First-principles data

We ran r2SCAN+rVV10 on the etch step (*Si)2(*SiF)Si• + CH3F(g) → (*Si)2(*SiF)SiF + CH3(g) (the dangling bond taking F from CH3F) on (2×1)-reconstructed Si(100) carrying one F on every dimer atom (A = 1.18 nm² per surface cell) (remark: a structure isn't fully relaxed; its electronic state is in doubt) and found that its Si-F distance at the transition state (a bond that the reaction forms) is 1.77 Å, its F-C distance at the transition state (a bond that the reaction breaks) is 1.73 Å and its lower bound on the transition state's imaginary frequency is 999 cm-1.